DFT results

r²SCAN on HSE06 geometries gives a vacancy of Mg in MgO (Fm-3m) (charge +1, spin 3/2, about C2v symmetry) (remark: HSE06, which gave the structure, may spread the hole too far) a net unpaired spin on all magnesium atoms combined of -0.07 electrons and a net unpaired spin on all oxygen atoms combined of 3.07 electrons. DD-PBE0 on HSE06 geometries gives Mg on Si's site next to N on O's site in α-quartz SiO2 (P3221) (charge +1, spin 1, about C1 symmetry) a net unpaired spin on all magnesium atoms combined of 0.00 electrons, a net unpaired spin on all nitrogen atoms combined of 1.42 electrons, a net unpaired spin on all oxygen atoms combined of 0.52 electrons and a net unpaired spin on all silicon atoms combined of 0.06 electrons. hybrid DFT (HSE06) predicts that a substitutional Mg impurity in diamond cubic Si (Fd-3m) (charge 0, spin 1, about C3v symmetry) has a net unpaired spin on all magnesium atoms combined of 0.23 electrons and a net unpaired spin on all silicon atoms combined of 1.77 electrons. DD-PBE0 on HSE06 geometries gives a Mg-on-Ti substitution in rutile (TiO2) (charge -1, spin 1/2, about Cs symmetry) (remark: this charge is never the stable one) a net unpaired spin on all magnesium atoms combined of 0.00 electrons, a net unpaired spin on all oxygen atoms combined of 1.06 electrons and a net unpaired spin on all titanium atoms combined of -0.06 electrons. r²SCAN on HSE06 geometries gives a Mg-on-Sn substitution in rutile SnO2 (charge +1, spin 3/2, about Cs symmetry) (remark: a lower, rearranged state exists; the ground state is unsure) a net unpaired spin on all magnesium atoms combined of -0.01 electrons, a net unpaired spin on all oxygen atoms combined of 3.07 electrons and a net unpaired spin on all tin atoms combined of -0.06 electrons. hybrid DFT (HSE06) predicts that the Mg-vacancy pair (Mg_{Zn}–V_{Zn}) in wurtzite ZnO (P6_3mc) (charge -1, spin 1/2, about Cs symmetry) has a net unpaired spin on all magnesium atoms combined of 0.00 electrons, a net unpaired spin on all oxygen atoms combined of 0.98 electrons and a net unpaired spin on all zinc atoms combined of 0.02 electrons. hybrid DFT (HSE06) gives the Mg-O pair (Mg_{Si}–O_{N}) in beta-Si3N4 (P6_3/m) (charge 0, spin 1/2, on the N site with 3 Si at a mean 1.74 Å, about C1 symmetry) a net unpaired spin on all magnesium atoms combined of 0.00 electrons, a net unpaired spin on all nitrogen atoms combined of 0.99 electrons, a net unpaired spin on all oxygen atoms combined of 0.00 electrons and a net unpaired spin on all silicon atoms combined of 0.01 electrons. r²SCAN on HSE06 geometries predicts that a Mg-on-Zr substitution in monoclinic ZrO2 (charge -1, spin 1/2, about C1 symmetry) (remark: this charge is never the stable one) has a net unpaired spin on all magnesium atoms combined of 0.00 electrons, a net unpaired spin on all oxygen atoms combined of 1.04 electrons and a net unpaired spin on all zirconium atoms combined of -0.04 electrons.